DFT results

- h-BN (space group P63/mmc), vacancy of N next to interstitial H, at the measured lattice, charge +1, spin 1/2, about Cs symmetry, nucleus: B with 3 N at 1.42 to 1.45 Å, 2.5 Å from the atom with the most spin: HSE06 hybrid DFT (remark: this charge is never the stable one) ¹¹B quadrupolar coupling constant CQ 3.73 MHz, asymmetry parameter η 0.24, Voronoi spin population of the atom 0.007 electrons, Ns↑ − Ns↓ in the atom's PAW sphere 0.005 electrons, net p-electron spin within the atom's projector augmented-wave sphere 0.003 electrons